DFT results

With r2SCAN meta-GGA, we obtain for sulfur replacing fluorine (SF) in SrPdF₆ [R-3, No. 148] (on 1 of 24 sublattice sites) (remark: doubtful: it includes the strain energy of another functional's geometry) a substitutional energy of 3.37 eV.

Calculations on phosphorus replacing germanium (PGe) in ordered Si₀.₅Ge₀.₂₅Sn₀.₂₅ [Ama2, No. 40] (on 1 of 8 sublattice sites) with HSE06 hybrid DFT (remark: doubtful: it includes the strain energy of another functional's geometry) yield a substitutional energy of 0.54 eV.

Calculations on mercury replacing aluminum (HgAl) in Ca₂Ni₃AlSi₄ [P-4m2, No. 115] (on 1 of 4 sublattice sites) with DFT (PBEsol) yield a substitutional energy of 0.98 eV.

With PET-MAD-S 1.6 (machine-learned potential), we obtain for Cs substituting for K in KNbO3 [Fd-3m] (1 in 8) a substitutional energy of 0.44 eV.

With optB86b-vdW, we obtain for indium replacing silicon (InSi) (10-fold site) in pentatantalum trisilicide (Ta₅Si₃) [Fmmm, No. 69] (on 1 of 12 sublattice sites) (remark: doubtful: it includes the strain energy of another functional's geometry) a substitutional energy of 1.95 eV.

With SevenNet-0 (machine-learned potential), we obtain for substitutional zirconium (ZrFe) in ε-elemental iron (on 1 of 36 sublattice sites) a substitutional energy of 0.01 eV.

Calculations on germanium replacing phosphorus (GeP) in lacroixite (NaAlPO₄F) (on 1 of 4 sublattice sites) with DFT-LDA (remark: doubtful: it includes the strain energy of another functional's geometry) yield a substitutional energy of 5.48 eV.

Calculations on tungsten replacing aluminum (WAl) in chalcopyrite silver aluminum disulfide [I-42d, No. 122] (on 1 of 10 sublattice sites) with r2SCAN+D3(BJ)-ATM yield a substitutional energy of 4.42 eV.

Calculations on Sc substituting for Hf in half-Heusler HfRhAs [F-43m] (1 in 8) with HSE06 hybrid DFT (remark: doubtful: it includes the strain energy of another functional's geometry) yield a substitutional energy of 0.24 eV.

With PET-OMat-S (machine-learned potential), we obtain for zinc replacing silver (ZnAg) in YAg₂Al [Fm-3m, No. 225] (on 1 of 32 sublattice sites) a substitutional energy of -0.12 eV.

With DFT (PBEsol), we obtain for selenium replacing tellurium (SeTe) in SrAg₂Te₂ [I4/mmm, No. 139] (on 1 of 18 sublattice sites) a substitutional energy of -0.29 eV.

With SCAN, we obtain for lead replacing arsenic (PbAs) in Zr₄C₂SbAs [P-6m2, No. 187] (on 1 of 4 sublattice sites) (remark: doubtful: it includes the strain energy of another functional's geometry) a substitutional energy of 2.26 eV.

Calculations on lead replacing germanium (PbGe) in Mn₃GeC [R-3m, No. 166] (on 1 of 7 sublattice sites) with PET-OMat-S (machine-learned potential) yield a substitutional energy of 1.19 eV.

Calculations on cobalt replacing chromium (CoCr) in CrIr₇ [Fm-3m, No. 225] (on 1 of 4 sublattice sites) with r2SCAN+rVV10 (remark: doubtful: the cells may be in different spin or electronic states, so their differences needn't come from the stated change) yield a substitutional energy of 1.10 eV.

With HSE06 hybrid DFT, we obtain for Ti substituting for Ag in α-AgGaO2 [R-3m] (1 in 7) (remark: doubtful: it includes the strain energy of another functional's geometry) a substitutional energy of -1.18 eV.

Calculations on phosphorus replacing arsenic (PAs) in Ti₂NiAs [P-1, No. 2] (on 1 of 8 sublattice sites) with r2SCAN meta-GGA yield a substitutional energy of -0.73 eV.

Calculations on N substituting for C in Sc3C2 [P-3m1] (1 in 14) with AM05 (remark: doubtful: it includes the strain energy of another functional's geometry) yield a substitutional energy of -3.49 eV.

Calculations on vanadium replacing titanium (6-fold site) in Ti₃Fe₄P₄ [Immm, No. 71] (on 1 of 9 sublattice sites) with GAM (remark: doubtful: it includes the strain energy of another functional's geometry) yield a substitutional energy of 0.96 eV.

Calculations on silver replacing zinc (AgZn) in Au₃Zn [P-6m2, No. 187] (on 1 of 9 sublattice sites) with PET-OMAD-S (machine-learned potential) yield a substitutional energy of 0.36 eV.

Calculations on Mn substituting for Pb in PbO2 [Pnma] (1 in 8) with DFT (PBEsol) yield a substitutional energy of -1.83 eV.

Calculations on magnesium replacing scandium (MgSc) in YScAl₄ [F-43m, No. 216] (on 1 of 8 sublattice sites) with r2SCAN+SOC yield a substitutional energy of 1.52 eV.

With DFT (PBEsol), we obtain for silicon replacing carbon (SiC) in HfTaCN [P3m1, No. 156] (on 1 of 9 sublattice sites) a substitutional energy of 4.25 eV.

With HSE06 hybrid DFT, we obtain for iridium replacing strontium (IrSr) in infinite-layer SrCuO₂ (on 1 of 8 sublattice sites) (remark: doubtful: it includes the strain energy of another functional's geometry) a substitutional energy of 7.17 eV.

With MACE-MPA-0 (machine-learned potential), we obtain for gallium replacing cadmium (GaCd) in Y₂CdGe₂ [P4/mbm, No. 127] (on 1 of 6 sublattice sites) a substitutional energy of 0.02 eV.

Calculations on As substituting for Si (site 7 of 11) in Si11C3 [Cm] (1 in 33) with MACE-MPA-0 (machine-learned potential) yield a substitutional energy of -0.13 eV.

With DFT (PBEsol), we obtain for nitrogen replacing oxygen (NO) in MgZr₃O [Pm-3m, No. 221] (on 1 of 8 sublattice sites) a substitutional energy of 1.30 eV.

With r2SCAN meta-GGA, we obtain for chlorine replacing oxygen (ClO) in Sr₃ScCrO₆ [R-3c, No. 167] (on 1 of 24 sublattice sites) (remark: not the ground state) a substitutional energy of 4.26 eV.

Calculations on platinum replacing titanium (PtTi) in anatase titania [I4₁/amd, No. 141] (on 1 of 10 sublattice sites) with PET-OMat-S (machine-learned potential) yield a substitutional energy of 8.56 eV.

Calculations on indium replacing silicon (InSi) in orthorhombic dibarium silicate (on 1 of 4 sublattice sites) with r2SCAN-L (remark: doubtful: it includes the strain energy of another functional's geometry) yield a substitutional energy of 7.80 eV.

With r2SCAN meta-GGA, we obtain for chlorine replacing fluorine (ClF) (site 1 of 3) in cryolite-type sodium hexafluoroscandate (on 1 of 24 sublattice sites) a substitutional energy of 2.61 eV.

With r2SCAN meta-GGA, we obtain for cobalt replacing magnesium (CoMg) in wurtzite-derived Mg₂PN₃ (on 1 of 12 sublattice sites) a substitutional energy of 2.77 eV.

With HSE06 hybrid DFT, we obtain for nickel replacing manganese (NiMn) in orthorhombic perovskite potassium manganese trifluoride [Pnma, No. 62] (on 1 of 8 sublattice sites) (remark: not the ground state) a substitutional energy of 1.27 eV.